Simulation summary

- Pb2ZrTiO6 (Pmm2): LDA (remark: doubtful) electron effective mass 1.02 m_0
- tetragonal Ti2SrCaO6 (#99): GGA-PBEsol (remark: doubtful) electron effective mass 0.58 m_0
- tetragonal Ga2InP3 (#119), +6.75% shear strain between [100] and [001]: GGA-PBEsol electron effective mass 0.18 m_0
- tetragonal CdBi2S4 (#122): GGA-PBE electron effective mass 0.23 m_0
- cerussite (lead carbonate): GGA-PBE electron effective mass 0.67 m_0
- orthorhombic ordered Cd0.25Zn0.75Te (#38): r²SCAN electron effective mass 0.10 m_0
- ordered In0.75Ga0.25Te, freestanding sheet, +1.5% biaxial strain in its plane: GGA-PBE electron effective mass 0.14 m_0
- GaIn4AlTe3Se3, freestanding sheet, +1.5% biaxial strain in its plane: r²SCAN electron effective mass 0.16 m_0